GGA-PBEsol run on Hg2CdCo6Si3 (space group #65) finished: ρ = 10.63 g/cm^3, average nearest-neighbor distance = 2.432 Å, a-axis lattice constant = 3.883 Å, unit-cell parameter b = 11.65 Å, lattice constant c = 6.570 Å, mean Hg-site bond distance (CN = 12) = 2.770 Å
GGA-PBEsol run on BiHf (space group #198) (remark: without LO-TO splitting) finished: highest Γ-point phonon frequency = 158 1/cm
r2SCAN meta-GGA run on Ni5RuAl6 (space group Cmmm) finished: elastic Debye temperature θD = 462.2 K
DFT-LDA run on GeSi8C (space group #160) (remark: doubtful) finished: density of electronic states g(E) within roughly 0.2 eV on either side of the Fermi level = 0.073 states/eV per atom
DFT-LDA run on C4H5N3O5 (space group P-1), at 3 GPa finished: directionally averaged hole effective mass (harmonic mean) = 2.940 mₑ
PBE0 run on PoBiBr (space group #156) finished: calculated energy gap = 1.72 eV
DFT-LDA run on CrN (space group P63/mmc), -3% uniaxial strain along [1-100], other dimensions held finished: density of electronic states g(E) within roughly 0.2 eV on either side of the Fermi level = 0.662 states/eV per atom
WC run on AlPdMg2 (space group #123), -2.4% uniaxial strain parallel to [100] finished: density of electronic states g(E) within roughly 0.2 eV on either side of the Fermi level = 0.343 states/eV per atom, average electron speed at the Fermi level = 9.069 10⁵ m/s
GGA-PBEsol run on RbPuCO5 (space group P63/mmc) (remark: without LO-TO splitting) finished: highest Γ-point phonon frequency = 1472 1/cm
r2SCAN meta-GGA run on Mg3Hg2STe4 (space group R3m), +2% uniaxial strain along [1-100] finished: average volume per atom = 32.4 Å3/atom
HSE06 hybrid DFT run on InTlKF7 (space group #38) finished: average volume per atom = 16.0 Å3/atom
PBEsol+SOC run on Mn4V2GeSi (space group #123) finished: density of electronic states g(E) within roughly 0.2 eV on either side of the Fermi level = 0.864 states/eV per atom
HSE06 hybrid DFT run on LiNa2SbSe4 (space group #82) finished: calculated energy gap = 2.16 eV
PBEsol+DMFT run on Rh2VMg (space group #225) finished: largest persistent d-electron local moment in the paramagnet = 0.736 μB, maximum instantaneous local moment of a d shell = 1.997 μB, QP mass enhancement = 1.472
r2SCAN meta-GGA run on PbHgAg2S2Te2 (space group #5) finished: ρ = 6.589 g/cm^3, average nearest-neighbor distance = 2.605 Å, a-axis lattice constant = 13.81 Å, unit-cell parameter b = 6.152 Å, lattice constant c = 6.218 Å, β (conventional cell) = 115.9 °
r2SCAN+D3(BJ)-ATM run on C6H6In2F2O4 (space group #2), P = 2 GPa (remark: doubtful) finished: directionally averaged hole effective mass (harmonic mean) = 1.276 mₑ